{"compound": "BiSn4Sr3", "space_group": "I4/mcm, #140", "method": "r²SCAN", "single-crystal elastic constant C11 [GPa]": 66.8, "single-crystal elastic constant C12 [GPa]": 26.7, "single-crystal elastic constant C13 [GPa]": 12.3, "single-crystal elastic constant C33 [GPa]": 64.8, "single-crystal elastic constant C44 [GPa]": 4.1, "single-crystal elastic constant C66 [GPa]": 28.5}
{"compound": "PbAg2Cs2Br6", "space_group": "C2/m, #12", "method": "r2SCAN+rVV10", "electron effective mass along b [m₀]": 0.35, "electron effective mass perpendicular to the ab plane [m₀]": 0.36, "effective electron mass in the a direction [m₀]": 0.48}
{"compound": "Tl4KF5", "space_group": "I4/m, #87", "method": "r²SCAN", "distance to the convex hull [meV/atom]": 37, "cohesive energy E_c [eV atom⁻¹]": 3.41, "density ρ [g/cm3]": 7.40, "E_form (SOC) [eV atom⁻¹]": -1.985}
{"compound": "Al3Zn2", "space_group": "C2/m, #12", "method": "r²SCAN", "interband contribution to ε_2 at 3 eV": 6.8, "interband contribution to ε_2 at 5 eV": 1.4}